First-principles data

## MgHgSn2As3P [P1]
hybrid DFT (HSE06) results
calculated band gap Eg: 0.65 eV

## BaS3 [Aea2]
DFT (PBEsol) results
lowest ω_opt(Γ) (< 0 if imaginary): 45.72 cm^-1